Calculated properties

AlGa2ScO6 (space group R3, rhombohedral), neutral Al(Sc), supercell of 40 atoms by r2SCAN+D3(BJ) => computed width of the largest electronic gap close to E_F 4.706 eV, computed energy gap between occupied and unoccupied states 4.706 eV
Bi4Sb2Te9 (space group C2/m, monoclinic), nanosheet, 2L by PBE+D3(BJ) => energy of cleavage 0.45 J m⁻²
D019 MgCd3 (space group P63/mmc), Ag substituting for Cd, 1 in 18 by DFT-PBEsol => density of electronic states g(E) within roughly 0.4 eV on either side of the Fermi level 0.278 states/eV per atom
CrTaC2 (space group P-6m2, hexagonal) by PW91 => density of electronic states g(E) within roughly 0.2 eV on either side of the Fermi level 0.677 states/eV per atom, mean Fermi speed 3.490 10⁵ m/s
theta-Al2O3 (space group C2/m, monoclinic), (001) facet, 22.0 Å thick layer by DFT (LDA) (remark: doubtful: it includes the strain energy of another functional's geometry) => surface energy σ 1.84 J m⁻²; vs lab value: Al2O3 (phase not stated): mean surface energy = 0.905 J/m² (polycrystal)
Cs5RbCl6 (space group P-3m1), neutral Cl vacancy (site 1 of 3), 36-atom cell, from the pure elements by DFT-PBEsol (remark: doubtful) => defect formation enthalpy ΔH_f 4.37 eV
ThNi2Ge2 (space group I4/mmm), Sb substituting for Ge, under +0.75% of biaxial strain in the (001) plane (on the ordered crystal's own axes), 1 in 10 by DFT (r2SCAN) => density of electronic states g(E) within roughly 0.4 eV on either side of the Fermi level 0.548 states/eV per atom
AlInO3 (space group R3c, rhombohedral), (11-20) facet, 5.2 Å thick layer by optB88-vdW => ionization potential 6.68 eV
K6Cl5Br (space group P2/m), Sr substituting for K (site 4 of 4), 1 in 12 by DFT-PBE => substitutional energy 0.89 eV
BiSbTe3, Sn substituting for Sb in a sheet, 1 in 4 by PW91 => work function 5.02 eV
half-Heusler ScPtSb (space group F-43m), Au substituting for Pt, 1 in 8 by DFT-PBEsol => substitutional energy 1.90 eV
KCl (space group Pm-3m, No. 221), Rb replacing K, 1 in 16 by MACE-MPA-0 (machine-learned potential) => substitutional energy 0.03 eV
PbSnO2 (space group P21/m), sheet, 2 layers by r2SCAN+rVV10 => conduction band minimum below the vacuum level 2.80 eV
AlGaN2 (space group R-3m, rhombohedral) by HSE06@PBE => computed minimum vertical band gap 4.170 eV
WSSe, nanosheet by hybrid DFT (HSE06) (remark: doubtful) => conduction band minimum below the vacuum level 3.93 eV
Cu, film with its surfaces parallel to the (111) planes, thickness of about 10 Å, with substitution of the outermost Cu by Ni by PW91 => net spin moment 0.10 Bohr magnetons per atom
WVN2 (space group P-6m2, hexagonal), O(N), x_O = 25% by WC => density of electronic states g(E) within roughly 0.4 eV on either side of the Fermi level 0.391 states/eV per atom
GeSi15 (space group P3m1, trigonal), neutral V(Si) (site 12 of 15), supercell of 48 atoms by DFT-PBEsol => avg. 1NN radial relaxation around the defect (+ outward, − inward) -0.394 Å, max. displacement of host atoms 0.407 Å
W4BO (space group I-4m2), (100) surface, 4.4 Å film by PET-OMat-S (machine-learned potential) => surface energy σ 1.48 J m⁻²
GaAlIn3P5 (space group Cm, monoclinic), (010) facet, 6.0 Å thick layer by DFT-PBEsol => average nearest-neighbour interatomic distance 2.409 Å, film thickness measured between the outermost atomic centers 4.580 Å, separation of the closest pair of atoms 2.316 Å
CdSn2Cl6 (space group P-31m) by DFT (LDA) => m_e* 0.37 m0
Al2GaInO6 (space group R3, rhombohedral) by RPBE => formation enthalpy -2.11 eV/atom
GeSiC2 (space group P3m1, trigonal), neutral H(i), supercell of 36 atoms by DFT-PBEsol => cell spin magnetic moment 1 μB, maximum spin magnetic moment on a single atom 0.055 μB
AlIn2Y2N5 (space group Imm2, orthorhombic) by SevenNet-l3i5 (machine-learned potential) => mean atomic volume 13.0 Å³/atom